Simulation summary

[r²SCAN] Zn6TaZr (space group P4/mmm): R(450 nm) = 42 %, R(550 nm) = 39 %, R(633 nm) = 45 %, R(650 nm) = 46 %
[r²SCAN] ZnAuCu2 (space group P4/mmm): R(450 nm) = 50 %, R(550 nm) = 62 %, R(633 nm) = 81 %, R(650 nm) = 84 %
[r2SCAN+rVV10] LaBa3Te4 (space group Cmmm): R(450 nm) = 25 %, R(550 nm) = 17 %, R(633 nm) = 13 %, R(650 nm) = 13 %
[r²SCAN] Ag2ScCa2 (space group P4/mbm): R(450 nm) = 69 %, R(550 nm) = 66 %, R(633 nm) = 64 %, R(650 nm) = 64 %
[r²SCAN] Au2Sr2Ge3 (space group Cmcm): R(450 nm) = 52 %, R(550 nm) = 48 %, R(633 nm) = 44 %, R(650 nm) = 44 %
[r²SCAN] Ga4Cu4Mg3 (space group Immm): R(450 nm) = 68 %, R(550 nm) = 72 %, R(633 nm) = 75 %, R(650 nm) = 76 %
[r²SCAN] Ir4CaSi3 (space group P4/mmm): R(450 nm) = 52 %, R(550 nm) = 44 %, R(633 nm) = 45 %, R(650 nm) = 46 %
[r²SCAN] Cd2OSe (space group Pnma): R(450 nm) = 24 %, R(550 nm) = 23 %, R(633 nm) = 23 %, R(650 nm) = 22 %
[r²SCAN] AlZnPd2Sr2 (space group Ibam): R(450 nm) = 52 %, R(550 nm) = 65 %, R(633 nm) = 72 %, R(650 nm) = 71 %
[r²SCAN] Mg2Pd8Ga (space group C2/m): R(450 nm) = 55 %, R(550 nm) = 59 %, R(633 nm) = 62 %, R(650 nm) = 62 %
[r²SCAN] HgHf2 (space group I4/mmm): R(450 nm) = 52 %, R(550 nm) = 48 %, R(633 nm) = 50 %, R(650 nm) = 50 %
[r2SCAN+rVV10] Tm5Sb3 (space group Pnma): R(450 nm) = 38 %, R(550 nm) = 37 %, R(633 nm) = 38 %, R(650 nm) = 39 %
[r²SCAN] HfMgLa2 (space group P4/mmm): R(450 nm) = 61 %, R(550 nm) = 68 %, R(633 nm) = 71 %, R(650 nm) = 71 %
[r²SCAN] Ag2MgLa (space group Fm-3m): R(450 nm) = 48 %, R(550 nm) = 58 %, R(633 nm) = 62 %, R(650 nm) = 62 %
[r²SCAN] GaMgCa4 (space group C2/c): R(450 nm) = 55 %, R(550 nm) = 67 %, R(633 nm) = 70 %, R(650 nm) = 70 %
[r²SCAN] B2 MgLa (space group Pm-3m): R(450 nm) = 58 %, R(550 nm) = 56 %, R(633 nm) = 65 %, R(650 nm) = 65 %